DFT results

antimonene/WSi2N4 bilayer | r2SCAN+rVV10 with HSE06 band edges | conduction-band edge of antimonene above that of WSi2N4 -0.398 eV
hexagonal BN(0001)/AlN(10-10) stack | r2SCAN+rVV10 with HSE06 band edges | valence-band edge of BN above that of AlN 0.447 eV | conduction-band edge of BN above that of AlN 0.319 eV
P21/c La2SiO5(010) on I41/amd YPO4(100) | r2SCAN+rVV10 with HSE06 band edges | valence-band edge of La2SiO5 above that of YPO4 0.875 eV | conduction-band edge of La2SiO5 above that of YPO4 -0.754 eV
I4/mcm Ta5Si3(101) on P-4m2 InGaSb2(100) [zincblende (110)] | r2SCAN+rVV10 (remark: this method failed a lab check: work of separation) | work per unit area to separate the interface into two free surfaces 2.31 J m-2
Eu/AlSb(110) stack | r2SCAN with HSE06 band edges (remark: this method failed a lab check: a barrier's change between two contacts on one III–V crystal; this method failed a lab check: a barrier's change between two nitrides or other such compounds on Si or Ge) | n-type Schottky barrier 0.888 eV | p-type Schottky barrier 0.683 eV
Si0.46875Ge0.53125–Si heterointerface on a (001) Si substrate | HSE06 with spin–orbit coupling | conduction-band edge of Si above that of Si0.46875Ge0.53125 -0.186 eV | valence-band edge of Si0.46875Ge0.53125 above that of Si 0.550 eV | calculated band gap of Si0.46875Ge0.53125 0.758 eV | calculated band gap of Si 1.12 eV
β-Ga2O3–β-Al0.75Ga1.25O3 heterointerface on a (−201) β-Al0.75Ga1.25O3 substrate | a dielectric-dependent hybrid with spin–orbit coupling (remark: this method failed a lab check: barrier for holes) | valence-band edge of β-Ga2O3 above that of β-Al0.75Ga1.25O3 0.139 eV
PdSe2(001)/AlSb(110) stack | r2SCAN+rVV10 with HSE06 band edges | valence-band edge of PdSe2 above that of AlSb 0.252 eV
Fm-3m SrTe(100) on Fm-3m ZrO2(110) | r2SCAN+rVV10 | work per unit area to separate the interface into two free surfaces 0.773 J m-2 | d_min (film–substrate) 2.45 Å | interface dipole 0.804 eV
hexagonal NbN(10-10) on a Li2S(110) substrate, coincidence cell 2 | r2SCAN+rVV10 | d_min (film–substrate) 2.12 Å | interface dipole 0.590 eV
Ba2ZnN2(101)/In2Se3(10-10) stack | r2SCAN+rVV10 with HSE06 band edges | valence-band edge of Ba2ZnN2 above that of In2Se3 1.17 eV | conduction-band edge of Ba2ZnN2 above that of In2Se3 0.487 eV
cubic GeTe(110) on a Ba3SiO5(112) substrate | r2SCAN+rVV10 | work per unit area to separate the interface into two free surfaces 0.547 J m-2 | d_min (film–substrate) 1.85 Å | interface dipole 2.15 eV
rhombohedral MoS2(0001) on a rhombohedral GeTe(11-20) substrate | r2SCAN+rVV10 | work per unit area to separate the interface into two free surfaces 0.287 J m-2 | d_min (film–substrate) 3.41 Å | interface dipole 0.460 eV
ScTa2C3 (P-3m1) | r2SCAN | mass density 10.67 g/cm3 | energy above the convex hull of competing phases 21 meV/atom | E_coh 7.91 eV atom⁻¹ | density of states at the Fermi energy 0.24 per eV per atom
Ge0.875Sn0.125–Si0.6875Ge0.21875Sn0.09375 heterointerface on a (001) Ge0.9Sn0.1 substrate | HSE06 with spin–orbit coupling | conduction-band edge of Si0.6875Ge0.21875Sn0.09375 above that of Ge0.875Sn0.125 -0.223 eV | valence-band edge of Ge0.875Sn0.125 above that of Si0.6875Ge0.21875Sn0.09375 0.391 eV | calculated band gap of Ge0.875Sn0.125 0.280 eV | calculated band gap of Si0.6875Ge0.21875Sn0.09375 0.448 eV
Ni2Si(101) on a SrGa4(101) substrate | r2SCAN+rVV10 | work per unit area to separate the interface into two free surfaces 2.93 J m-2 | d_min (film–substrate) 2.30 Å | V_CPD 0.756 eV